At the HISS level, interstitial O near the a-HfO₂/a-In₂O₃ interface (0.3 Å into the amorphous HfO2 from interface 2, bonded to 1 Hf + 2 O at charge +2, bonded to 3 Hf at charge -2) (remark: one site in one model; a metastable level in HSE06; the glass itself may hold the carrier; the same calculation in HSE06 missed its lab check) shows a +1/0 CTL referenced to the VBM of amorphous In₂O₃ of 0.63 eV.